First-principles data

L12 PtCo3 by DFT (r2SCAN) → lowest optical phonon frequency at Γ (imaginary shown as negative) 124.4 cm⁻¹
Ti2TaMo3 (No. 65), +2% uniaxial strain along [100], other dimensions held by hybrid DFT (HSE06) → density of electronic states g(E) within roughly 0.2 eV on either side of the Fermi level 1.233 states/eV per atom
YCuZn (No. 63) by DFT (PBEsol) (remark: without LO-TO splitting) → highest Γ-point phonon frequency 196 cm⁻¹
NiAuCu2Sn8 (No. 139) by SevenNet-l3i5 (machine-learned potential) (remark: without LO-TO splitting) → highest Γ-point phonon frequency 122 cm⁻¹